| formula | space group | case | theory | remark | ¹¹⁵In hyperfine A-tensor eigenvalue with the smallest absolute value [MHz] | A(¹¹⁵In) principal value (second largest in magnitude) [MHz] | A(¹¹⁵In) principal value (largest in magnitude) [MHz] |
|---|---|---|---|---|---|---|---|
| monoclinic indium gallium zinc oxide InGaZnO4 | P2/m, #10 | mercury substitutional on gallium, Ga and Zn ordered in rows, charge 0, spin 1/2, about Cs symmetry, nucleus: In with 6 O at 2.15 to 2.22 Å, 5.67 Å from the atom with the most spin, mean of 2 alike | HSE06 hybrid DFT | the isotropic part lacks core polarization | -26.5 | -28.0 | -28.2 |
| bixbyite In2O3 | Ia-3, #206 | indium vacancy, charge +1, spin 1, on the In site with 6 O at a mean 2.19 Å, about C1 symmetry, nucleus: In with 5 O at 2.10 to 2.19 Å, 4.58 Å from the atom with the most spin, mean of 2 alike | HSE06 hybrid DFT | a lower, rearranged state exists; the state is in doubt; the isotropic part lacks core polarization | -13.9 | -14.7 | -15.3 |